Calculated properties

With r2SCAN meta-GGA, we obtain for Pd₃CdH₂ in No. 65 a volume of 11.6 Å³/atom.